Simulation summary

[r²SCAN] ruthenium metal, film, in (001) orientation,, thickness ≈ 9 Å, Pt substituted for the outermost Ru: density of states within about 0.2 eV of the Fermi level = 0.997 states/eV per atom
[r²SCAN] CuGaBr4 (P2/m): calculated smallest direct gap = 0.498 eV
[GGA-PBE] Zr10Al3Sb3 (P-62m), Ga substituting for Al, 1 in 6: density of states within about 0.4 eV of the Fermi level = 0.660 states/eV per atom
[DFT-LDA] ZrSSe (P3m1), neutral sulfur-on-selenium antisite, 27 atoms per supercell, pure elements as reference (remark: doubtful: it includes the strain energy of another functional's geometry): formation energy = -0.48 eV
[SevenNet-0 (machine-learned potential)] moganite (silicon dioxide), (001) surface, 10.3 Å thick: surface energy = 1.96 J/m²; vs experiment: SiO2 (amorphous): mean surface energy 0.259 J/m² (296 K, surface enthalpy, dried precipitated silica gel, heat of solution calorimetry)
[GGA-PBEsol] B2 RuTi(110) surface, 12.9 Å thick: surface energy = 2.84 J/m²
[rev-vdW-DF2] MoSeTe (P6_3mc): lattice constant a = 3.419 Å, lattice constant c = 13.51 Å
[PBE0] TaSbNbAsO10 (Amm2): calculated band gap = 4.85 eV